Simulation summary

[r²SCAN+rVV10] bare α-Al2O3(1-102), surface O atom (bonded to H and 3 Al; donating an H bond to O; 0.1 Å above the adsorbate-free surface's top heavy atom) beside reacted acetylacetone (enol) (split into C5H7O2 (on Al) and H (on O)), coverage 0.82 per nm² (remark: other products may be lower): interatomic distance between bonded O and H atoms = 0.97 Å, distance from O to its nearest bonded Al neighbour = 1.85 Å, max. O-Al bond distance = 2.14 Å, donated H-bond length (H···O) = 2.09 Å